DFT results

crystal  symmetry  theory  real part of the relative permittivity at 633 nm  imaginary dielectric function ε_2(633 nm)
intermetallic Ni5Ga4Al  P4/mmm  r2SCAN meta-GGA  2.0  8.8